Calculated properties

r2SCAN ΔSCF gives an O atom (neighbours Ga at 1.83 Å (which has 4 O), Ga at 1.86 Å (4 O), In at 2.07 Å (5 O)) in amorphous In-Ga mixed oxide with a molar In-to-Ga ratio of 1:5 (defect-free, quenched sample 6) (remark: not checked against measurements; a learned potential made the glass) a core-level O 1s binding-energy shift (relative to its element's mean in the defect-free film) of -0.04 eV. r2SCAN ΔSCF on r2SCAN+rVV10 geometries gives an O atom (bonded to 2 O) of intact adsorbed O3 on bare monoclinic HfO2(001) (coverage 0.95 per nm²) (remark: not checked against measurements; the surface is metastable, as it has a lower form; at best metastable, as a reacted form is lower; a bond of the surface opens; less sure, as electrons probably drifted into a level that the hole pulls down) a core-level O 1s binding-energy shift (relative to O bonded to 2 O in gaseous O3) of -6.74 eV and a final-state (screening) part of the O 1s shift (relative to O bonded to 2 O in gaseous O3) of -3.15 eV. r2SCAN ΔSCF on HSE06 geometries predicts that an O atom (bonded to 2 Si at 1.62 to 1.67 Å with an angle of 129°; 1.9 Å from the defect's centre; 5.2 Å into the amorphous Si4O5N2 from the other interface) at a Si dangling bond (backed by two N and one O) with added F (charge 0; 4.1 Å into the amorphous Si4O5N2 from the interface) in a stack of Si₄O₅N₂ layer on the (001) surface of silicon (remark: atoms' shifts narrowly missed their lab check; one small model of the interface) has a core-level O 1s binding-energy shift (relative to the mean line inside the amorphous Si4O5N2 without the defect) of 0.53 eV. r2SCAN ΔSCF gives an O atom (neighbours Ga at 1.82 Å (which has 4 O), Ga at 1.95 Å (5 O), Ga at 1.96 Å (4 O); 3.38 Å from the defect) at an O vacancy holding one H (charge -1; as H on metal; the missing O was bonded to 2 Ga and 1 Zn; nearest metals Ga at 1.6 Å, Ga at 1.6 Å, Zn at 2.3 Å, Ga at 2.9 Å and Ga at 3.1 Å) in amorphous Ga-Zn mixed oxide with a molar Ga-to-Zn ratio of 5:1 (remark: not checked against measurements; a learned potential made the glass; metals trap two of the electrons; without the cell's charged background, about 0.2 eV higher per unit of positive charge) a core-level O 1s binding-energy shift (relative to its element's mean in the defect-free film) of -0.10 eV. HSE06 ΔSCF on r2SCAN geometries gives the Zr_Si-Kᵢ complex in alpha-quartz SiO₂ (charge +1, atom: O with 1 Si at 1.61 Å, 1 Zr at 1.96 Å and 1 K at 2.96 Å, 2.0 Å from the defect) (remark: such values missed their lab check) a core-level O 1s binding-energy shift (relative to the perfect crystal) of -0.12 eV. PBEsol ΔSCF on HSE06 geometries predicts that an O atom (bonded to 1 H at 0.97 Å and 3 Hf at 2.18 to 2.33 Å; bonded to the added H; 3.2 Å into the amorphous HfO2 from the interface) at interstitial H (charge +1; 4.0 Å into the amorphous HfO2 from the interface) in a stack of a-HfO₂ on a-SiO₂ (remark: atoms' shifts narrowly missed their lab check; one small model of the interface; includes a wider rearrangement of the stack) has a core-level O 1s binding-energy shift (relative to the same atom without the defect) of 2.14 eV, an initial-state part of the O 1s shift (relative to the same atom without the defect) of 1.47 eV and a final-state (screening) part of the O 1s shift (relative to the same atom without the defect) of 0.67 eV. LAK ΔSCF on r2SCAN geometries gives an O atom (neighbours Zn at 1.94 Å (which has 4 O), In at 2.09 Å (6 O), In at 2.27 Å (6 O), In at 2.30 Å (6 O)) in amorphous In-Zn mixed oxide with a molar In-to-Zn ratio of 2:1 (defect-free, quenched sample 3) (remark: not checked against measurements; a learned potential made the glass) a core-level O 1s binding-energy shift (relative to its element's mean in the defect-free film) of -0.10 eV. r2SCAN ΔSCF on HSE06 geometries predicts that an O atom (bonded to 1 H at 0.96 Å, 1 Zn at 2.01 Å and 2 In at 2.21 to 2.46 Å; bonded to the added H; 2.0 Å into the amorphous InGaZnO4 from the interface) at an O vacancy with added H (charge +3; 1.6 Å into the amorphous InGaZnO4 from the interface) in a stack of a-Al₂O₃ on a-InGaZnO₄ (remark: atoms' shifts narrowly missed their lab check; one small model of the interface; includes a wider rearrangement of the stack; an unsure alignment; atoms move off their sites; the passivant doesn't stay bonded at the defect) has a core-level O 1s binding-energy shift (relative to the same atom without the defect) of 3.23 eV. HSE06 ΔSCF predicts that an O atom (bonded to 1 H at 0.96 Å and 1 Si at 1.61 Å with an angle of 117°; bonded to the added H; 1.8 Å into the amorphous SiO2 from the interface) at interstitial H (charge +1; 2.3 Å into the amorphous SiO2 from the interface) in a stack of a-Al₂O₃ on a-SiO₂ (remark: atoms' shifts narrowly missed their lab check; one small model of the interface; includes a wider rearrangement of the stack) has a core-level O 1s binding-energy shift (relative to the same atom without the defect) of 0.74 eV. LAK ΔSCF on r2SCAN geometries gives an O atom (neighbours Ga at 1.93 Å (which has 3 O), Ga at 1.93 Å (6 O), In at 2.19 Å (6 O); 3.29 Å from the defect) at an O vacancy with one H 3.2 Å away (charge -1; as H on metal; the missing O was bonded to 3 In and 1 Ga; the metals nearest to the vacant site are Ga at 1.7 Å, In at 1.8 Å, In at 2.5 Å, Ga at 3.6 Å and Ga at 3.7 Å) in amorphous In-Ga oxide (In:Ga = 1:1) (remark: not checked against measurements; a learned potential made the glass; metals trap two of the electrons, and in HSE06 such forms are almost never as stable as charge +1; without the cell's charged background, about 0.2 eV higher per unit of positive charge) a core-level O 1s binding-energy shift (relative to its element's mean in the defect-free film) of -0.67 eV. r2SCAN ΔSCF on r2SCAN+rVV10 geometries gives an O atom (bonded to 3 Pt of the surface) of the adsorbed product of the step OMe* → O* + CH3* (earlier: OMe is adsorbed alone) on bare Pt(111) (coverage 0.94 per nm²) (remark: not checked against measurements; the program warned about the relaxation's electronic state; the product may have lower forms) a core-level O 1s binding-energy shift (relative to O bonded to H and C in gaseous MeOH, after adding the adsorbate-free surface's work function) of -3.47 eV, an initial-state part of the O 1s shift (relative to O bonded to H and C in gaseous MeOH, after adding the adsorbate-free surface's work function) of 2.63 eV and a final-state (screening) part of the O 1s shift (relative to O bonded to H and C in gaseous MeOH, after adding the adsorbate-free surface's work function) of -6.10 eV. HSE06 ΔSCF on r2SCAN geometries predicts that an O atom (of a hydroxyl; neighbours In at 2.21 Å (which has 6 O), In at 2.22 Å (6 O), Ga at 2.23 Å (5 O); H at 0.965 Å; 0.96 Å from the defect) at interstitial H (charge +1; as a hydroxyl; nearest metals Ga at 2.6 Å, In at 2.7 Å, In at 2.7 Å, Ga at 3.0 Å and Zn at 3.4 Å) in non-crystalline InGaZnO₄ (remark: a learned potential made the glass; includes a lasting rearrangement of the glass; without the cell's charged background, about 0.2 eV higher per unit of positive charge) has a core-level O 1s binding-energy shift (relative to its element's mean in the defect-free film) of 1.09 eV.